{"compound": "non-crystalline Al2O3 with 7.2 surface OH groups per square nanometer", "system": "reaction O-H* + SiMe3(NMe2) → O-SiMe3* + HNMe2 (SiMe3(NMe2) = (dimethylamino)trimethylsilane), in-plane cell area 1.11 nm², pressure of the gas 10 Pa", "method": "transition-state theory on HSE06-D3(BJ)//r²SCAN+rVV10", "remark": "r2SCAN+rVV10 missed its lab check on sticking probabilities; a higher saddle may lie on the way; one patch of a glass that a learned potential made; the saddle may be that of another motion; the slab has a lower form", "activation energy for reaction out of the adsorbed state from the Arrhenius equation at 250 °C [eV]": 0.80, "log k (base 10, k in s⁻¹) for the surface reaction from the adsorbed state at 250 °C": 5.5, "log10 of the rate constant of the reverse reaction in s⁻¹ at 250 °C": 12.6, "log10 of the reaction probability per surface collision at 250 °C": -5.0}
{"compound": "non-crystalline SiO2 with 4.1 surface OH groups per square nanometer", "system": "reaction Ru(C6H6)(chd) → Ru(C6H6)* + chd (Ru(C6H6)(chd) = (benzene)(1,3-cyclohexadiene)ruthenium) at a full inhibitor layer of acetic acid (bound by AcOH + OH* → C2H3O2* + H2O; 3.4 per nm²), in-plane cell area 1.45 nm², pressure of the gas 10 Pa", "method": "transition-state theory on rev-vdW-DF2//r²SCAN+rVV10", "remark": "not checked against measurements; from a constrained structure, not a true saddle; one patch of a glass that a learned potential made; the constraint may raise the top; the products lie above the transition state; the slab has a lower form; with estimated vibrations", "activation energy for reaction out of the adsorbed state from the Arrhenius equation at 250 °C [eV]": 2.99, "log k (base 10, k in s⁻¹) for the surface reaction from the adsorbed state at 250 °C": -16.0, "log10 of the reaction probability per surface collision at 250 °C": -28.6}
{"compound": "a-Si3N4 with 4.3 NH2/nm² and 4.3 NH/nm²", "system": "reaction N-H* + HfCpCl3 → N-Hf(C5H5)Cl2* + HCl (HfCpCl3 = trichloro(cyclopentadienyl)hafnium) at a full inhibitor layer of acetylacetone (enol) (bound by Hacac + NH2* → C5H7O2* + NH3; 3.4 per nm²), less one molecule per cell,, in-plane cell area 1.16 nm², pressure of the gas 10 Pa", "method": "transition-state theory on ωB97M-V//r²SCAN+rVV10", "remark": "not checked against measurements; from a constrained structure, not a true saddle; its edge-sharing tetrahedra may be unusually reactive; one patch of a glass that a learned potential made; the slab has a lower form; with estimated vibrations", "activation energy for reaction out of the adsorbed state from the Arrhenius equation at 250 °C [eV]": 2.13, "log k (base 10, k in s⁻¹) for the surface reaction from the adsorbed state at 250 °C": -7.4, "log10 of the reaction probability per surface collision at 250 °C": -18.1}
{"compound": "clean Ru(0001) surface", "system": "reaction Mo(C6H6)2 → C12H11Mo* + H* (by C-H scission), in-plane cell area 1.01 nm², pressure of the gas 10 Pa", "method": "transition-state theory on optB88-vdW//r²SCAN+rVV10", "remark": "r2SCAN+rVV10 missed its lab check on sticking probabilities; crowded by its periodic images; the adsorbed molecule has a nearly broken bond", "activation energy for reaction out of the adsorbed state from the Arrhenius equation at 250 °C [eV]": 1.01, "log k (base 10, k in s⁻¹) for the surface reaction from the adsorbed state at 250 °C": 4.2}